Computed values

ordered Sb₂Se₂.₆₂₅S₀.₃₇₅ in P1̄ was studied in r²SCAN+rVV10, where its pressure coefficient of the band gap dE_g/dP equals -16.5 meV/GPa, its theoretical hydrostatic deformation potential of the gap (dE_g/dlnV) equals 0.38 eV, its theoretical hydrostatic deformation potential of the lowest direct gap (dE/d ln V) equals 1.01 eV and its modulus of hydrostatic compression equals 23.2 GPa. Cr₂Sr₃O₈ in C2 was studied in r²SCAN+U, where its pressure coefficient of the band gap dE_g/dP equals -4.8 meV/GPa, its theoretical hydrostatic deformation potential of the gap (dE_g/dlnV) equals 0.42 eV, its theoretical hydrostatic deformation potential of the lowest direct gap (dE/d ln V) equals 0.21 eV, its d ln μ/d ln V of the magnetic moment μ equals 0.16 and its modulus of hydrostatic compression equals 87.9 GPa. Within r²SCAN+rVV10, C12H16F6N2O4V2 in P-1 is found to have a pressure coefficient of the band gap dE_g/dP of 137 meV/GPa, a theoretical hydrostatic deformation potential of the gap (dE_g/dlnV) of -3.79 eV, a theoretical hydrostatic deformation potential of the lowest direct gap (dE/d ln V) of -3.84 eV, a d ln μ/d ln V of the magnetic moment μ of 0.08 and a modulus of hydrostatic compression of 27.7 GPa. Within r²SCAN, WBiYO₆ in P3̄1c is found to have a pressure coefficient of the band gap dE_g/dP of -40.1 meV/GPa, a theoretical hydrostatic deformation potential of the gap (dE_g/dlnV) of 4.82 eV and a modulus of hydrostatic compression of 120 GPa. Within r²SCAN+rVV10, C₆H₁₄N₈O₂ in C2/c is found to have a pressure coefficient of the band gap dE_g/dP of -173 meV/GPa, a theoretical hydrostatic deformation potential of the gap (dE_g/dlnV) of 2.59 eV, a theoretical hydrostatic deformation potential of the lowest direct gap (dE/d ln V) of 2.39 eV and a modulus of hydrostatic compression of 14.9 GPa. GeSi₂S₆ in C2/c was studied in r²SCAN, where its pressure coefficient of the band gap dE_g/dP equals 41.0 meV/GPa, its theoretical hydrostatic deformation potential of the gap (dE_g/dlnV) equals -1.13 eV, its theoretical hydrostatic deformation potential of the lowest direct gap (dE/d ln V) equals -1.13 eV and its modulus of hydrostatic compression equals 27.6 GPa. NaLiYb2F8 in Cmcm was studied in r²SCAN, where its pressure coefficient of the band gap dE_g/dP equals -1.2 meV/GPa, its theoretical hydrostatic deformation potential of the gap (dE_g/dlnV) equals 0.11 eV, its theoretical hydrostatic deformation potential of the lowest direct gap (dE/d ln V) equals 0.01 eV, its d ln μ/d ln V of the magnetic moment μ equals 0.00 and its modulus of hydrostatic compression equals 88.6 GPa. Within r²SCAN+rVV10, AlRbS₃ in Cc is found to have a pressure coefficient of the band gap dE_g/dP of -11.4 meV/GPa, a theoretical hydrostatic deformation potential of the gap (dE_g/dlnV) of 0.20 eV, a theoretical hydrostatic deformation potential of the lowest direct gap (dE/d ln V) of -0.12 eV and a modulus of hydrostatic compression of 17.6 GPa.